Computed values

Calculations on Mo substituting for Ti in Ba2TiFeO6 in Fm-3m (1 in 4) with DFT (r2SCAN) yield a density of states N(E) averaged over approximately E_F ± 0.4 eV of 0.131 states/eV per atom, a spin polarization around the Fermi energy of 88.14 %, a total magnetic moment per cell of 18 μB and a largest atomic spin magnetic moment of 3.806 μB.